compound; space group; case; theory; remark; result
Ti2PdGe2; #127; -; PET-OMAD-S (machine-learned potential); -; "polycrystalline shear modulus in the Voigt-Reuss-Hill approximation 64.35 GPa; E_VRH 167.1 GPa; elastic stiffness c11 222.1 GPa; elastic stiffness c12 107.6 GPa; elastic stiffness c13 111.1 GPa; elastic stiffness c33 156.8 GPa"
Ag2Al2Se3Te; #5; Co_Al center, 25% Co-doped; PBEsol; -; "net spin magnetisation per cell 2.031 μ_B; largest single-site spin moment (m_max) 1.631 μ_B"
In3P2As; #115; Ga_In center (site 2 of 3), substitution level 1/24; r2SCAN+rVV10; -; "calculated widest gap in the density of states around EF 0.723 eV; calculated energy gap between occupied and unoccupied states 0.723 eV"
LiBaInCl6; #149; -; PBEsol; without LO-TO splitting; top zone-centre optical mode 275 1/cm